Ti7K7SbTe13 in R3 was studied in r2SCAN (remark: the magnetic order is undecided), where its maximum atomic magnetic moment μ_max equals 0.96 μ_B, its magnetization equals 0.08 T, its absolute spin polarisation at the Fermi level equals 100 % and its E(lowest non-FM order) − E(FM) equals 0.0 meV per magnetic atom.